DFT results

L21 NbFe2Al (110) (6.3 Å slab) was studied in DFT-PBE (remark: doubtful), where its nearest-neighbor distance averaged over all atoms equals 2.490 Å, its distance between the top and bottom atomic planes of the slab equals 4.393 Å and its shortest interatomic distance equals 2.436 Å. Within DFT-PBE, the Ta_W defect in ordered W0.25Mo0.75N (P-3m1, No. 164) (site fraction 1/4) is found to have a ΔE_sub of -1.64 eV. Within DFT (r2SCAN), the Sb_S defect (4-fold site) in Ag5 Cl2 P1 S4 (Amm2, No. 38) (site fraction 1/12) is found to have a largest on-site spin moment of 0.161 Bohr magnetons. Within hybrid DFT (HSE06), C1 Ge1 N2 O1 (Cc, No. 9) is found to have a calculated E_gap of 5.76 eV. A (111) film of CaF2 (about 9 Å thick, with Cl for the outermost F) was studied in hybrid DFT (HSE06), where its calculated minimum direct band gap equals 6.911 eV. A film, in (110) orientation, of Mn1 O1 (≈9-Å-thick layer) was studied in DFT-PBEsol (remark: not the ground state), where its DOS near E_F (about ±0.2 eV) equals 0.582 states/eV per atom, its spin polarisation in the vicinity of the Fermi level equals 21.18 % and its largest on-site spin moment equals 4.230 Bohr magnetons. Within DFT-PBEsol, C3 Ge1 Si6 Sn2 (P1, No. 1) (remark: doubtful: the cell and its end members may not have kept one structure) is found to have a mixing enthalpy with respect to Cm Si3Ge2Sn and Cm Si3C2Sn of 64.06 meV per atom. Within DFT-PBEsol, the Ag_Si defect in Hf1 O4 Si1 (Cmmm, No. 65) (site fraction 1/4) is found to have a unit cell dimension a of 6.404 Å, a unit cell dimension b of 6.515 Å, a cell parameter along the c axis of 3.038 Å, a mean dopant-site bond length (CN = 6) of 2.125 Å and a per-atom volume change ΔV/V_0 of 4.585 %. Within DFT-PBE, the v_N^0 defect (next to 4 Hf and 2 Ti) in ordered Hf0.75Ti0.25N (Pm-3m, No. 221) (32-site supercell) is found to have an average outward displacement of the defect's nearest neighbors of 0.029 Å and a largest displacement of a host atom of 0.030 Å. Within PBE+D3(BJ), a nanosheet of Nb2 Ni1 S5 (Cmcm, No. 63) (1L nanosheet) is found to have an electron work function of 5.58 eV. A film, in (001) orientation, of Ge1 O2 (approximately 7 Å thick, with Hf on the outermost Ge sites) was studied in SCAN, where its ionization potential (IP) equals 4.11 eV. Within DFT-PBE, Fe1 H8 Mg2 Sr1 (10-10) (P-3m1, No. 164) (3.9 Å slab) (remark: doubtful) is found to have a CBM depth below vacuum of 2.07 eV. The Pd_Cu defect in Al1 Co1 Cu1 (F-43m, No. 216) (site fraction 1/8) was studied in DFT-PBEsol (remark: doubtful), where its DOS near E_F (about ±0.4 eV) equals 1.086 states/eV per atom and its spin polarisation in the vicinity of the Fermi level equals -48.42 %. Sb substituting for Te in WSTe (P-6m2) (1 in 8) was studied in PBE+D3(BJ) (remark: doubtful), where its ΔE_sub equals 0.81 eV. Within DFT-PBE, the S_N defect in N2 O1 Si2 (Cmc21, No. 36) (site fraction 1/16) is found to have a unit cell dimension a of 9.127 Å, a unit cell dimension b of 5.538 Å, a cell parameter along the c axis of 4.926 Å, a mean dopant-site bond length (CN = 3) of 2.231 Å and a per-atom volume change ΔV/V_0 of 2.144 %. Ca1 Cl4 Mg1 (C2/m, No. 12) was studied in PET-MAD-S 1.6+D3(BJ) (machine-learned potential), where its Hill-averaged shear modulus G_H equals 12.93 GPa, its polycrystalline Young's modulus (Hill) equals 32.47 GPa, its mixing enthalpy with respect to P-3m1 MgCl2 and P-3m1 CaCl2 equals 19.52 meV per atom and its ν_H equals 0.256.